Computed values

* CaInAl [No. 189]: rSCAN (remark: doubtful) electronic DOS in a window of about ±0.2 eV centered on the Fermi energy 0.363 states/eV per atom
* Hf2NbAlC4 [No. 47], in the unit cell of Hf2ZrAlC4: DFT-PBEsol electronic DOS in a window of about ±0.2 eV centered on the Fermi energy 0.147 states/eV per atom
* SrTiSb [No. 139], +0.5% isotropic strain within the (110) plane: DFT (LDA) electronic DOS in a window of about ±0.2 eV centered on the Fermi energy 1.178 states/eV per atom
* La4O [No. 221]: r2SCAN+D4 electronic DOS in a window of about ±0.2 eV centered on the Fermi energy 1.065 states/eV per atom
* V7Cr [No. 139], -1.5% isotropic strain within the (001) plane: DFT-PBEsol electronic DOS in a window of about ±0.2 eV centered on the Fermi energy 1.542 states/eV per atom, E_strained − E_unstrained 5.956 meV atom⁻¹, mean in-plane normal stress in the tension-positive convention -5.100 GPa
* Pt3P2 [No. 115]: DFT-r2SCAN electronic DOS in a window of about ±0.2 eV centered on the Fermi energy 0.595 states/eV per atom, directionally averaged bare plasma frequency 4.093 eV, in-plane Drude plasma frequency 4.170 eV, Drude plasma energy ħω_p along the c axis 3.934 eV, (ρλ)_avg over directions 13.98 10⁻¹⁶ Ω m², (ρλ)_ab 14.99 10⁻¹⁶ Ω m²
* NbB2 [I41/amd]: optB88-vdW electronic DOS in a window of about ±0.2 eV centered on the Fermi energy 0.336 states/eV per atom
* NbMoCN [R3m], on the lattice of NbZrCN: r2SCAN+rVV10 electronic DOS in a window of about ±0.2 eV centered on the Fermi energy 0.424 states/eV per atom, average Fermi velocity 4.804 10⁵ m/s
* InSi2 [No. 166]: OFR2 electronic DOS in a window of about ±0.2 eV centered on the Fermi energy 0.256 states/eV per atom, average Fermi velocity 11.70 10⁵ m/s
* Ta5Rh [P4/mmm], +2% biaxial strain in the (001) plane: DFT-PBEsol electronic DOS in a window of about ±0.2 eV centered on the Fermi energy 0.800 states/eV per atom, E_strained − E_unstrained 12.66 meV atom⁻¹, mean in-plane normal stress in the tension-positive convention 5.907 GPa
* ReCrB2 [No. 38]: DFT-PBEsol electronic DOS in a window of about ±0.2 eV centered on the Fermi energy 0.599 states/eV per atom, average Fermi velocity 4.345 10⁵ m/s
* B2 RhIn, -1% isotropic strain within the (001) plane: DFT-r2SCAN electronic DOS in a window of about ±0.2 eV centered on the Fermi energy 0.429 states/eV per atom, average Fermi velocity 5.216 10⁵ m/s, E_strained − E_unstrained -1.447 meV atom⁻¹, mean in-plane normal stress in the tension-positive convention 0.681 GPa